Computed values

CdZn4Se4Te(100) (space group I-4m2), 6.2-Å-thick slab / PBEsol / surface energy σ: 0.40 J m-2
Rh15IrPt20 (space group Cm) / WC / density of states within about 0.4 eV of the Fermi energy: 1.571 states/eV per atom
La3BiS2 (space group P-3m1), (11-20) surface, 4.3 Å film / LDA (VWN) (remark: doubtful) / density of states within about 0.2 eV of the Fermi energy: 0.895 states/eV per atom
NbPt2Se2STe3 (space group Cm) / vdW-DF2 (remark: doubtful: it includes the strain energy of another functional's geometry) / ΔHf: -0.22 eV/atom
D019 Ti3Al / MS1 / calculated gap between the highest occupied and lowest unoccupied levels: 0.000 eV
plumboselite (Pb3SeO5) / MACE-MPA-0 (machine-learned potential) (remark: doubtful: it includes the strain energy of another functional's geometry) / ΔHf: -1.21 eV/atom
RuAgCu2, (11-20) film, about 8 Å thick / MS1 / density of states within about 0.2 eV of the Fermi energy: 0.613 states/eV per atom / near-EF spin polarization: 8.74 %
Sc3AlO6 (space group C2/m), zirconium substitutional on scandium (5-fold site), sublattice concentration 1/12 / PBEsol / ΔE_sub: 1.81 eV
Ni5SiAs (space group P4/mmm), germanium substitutional on arsenic, sublattice concentration 1/4 / rVV10 (remark: doubtful: it includes the strain energy of another functional's geometry) / ΔE_sub: -0.14 eV
SrCa5Zn4(101) (space group P4/mmm), 10.8-Å-thick slab / PET-OMat-S (machine-learned potential) / surface energy σ: 0.58 J m-2
WMoSeTe3 (space group Pmn21), free-standing 2D crystal, layer number N = 1 / r2SCAN+rVV10 / CBM effective mass: 0.45 m_0
TlCl(001) (space group Fm-3m), 12.7-Å-thick slab / r2SCAN / ionization potential (IP): 5.75 eV
Ta2PtPd4 (space group C2/m) / MACE-MPA-0 (machine-learned potential) / bulk modulus B: 216 GPa
Co3Ni(11-20) (space group R-3m), 3.7-Å-thick slab / PBEsol / work function φ: 4.58 eV
lithium niobate-type MgTiO3, erbium substitutional on magnesium, sublattice concentration 1/8 / r2SCAN / net spin magnetisation per cell: 2 μB / highest spin moment of any atom: 2.648 μB
LaPdP (space group P63/mmc), platinum substitutional on palladium, sublattice concentration 1/8 / optB88-vdW (remark: doubtful) / density of states within about 0.4 eV of the Fermi energy: 0.383 states/eV per atom